Task: estimate the AM05 result for tetragonal In1 Si1 Ti2 [P4/mmm] (remark: doubtful: it includes the strain energy of another functional's geometry).
Answer: formation energy -0.45 eV atom⁻¹

Task: estimate the r²SCAN result for CaTiSeO6 [P-31c].
Answer: formation energy -2.25 eV atom⁻¹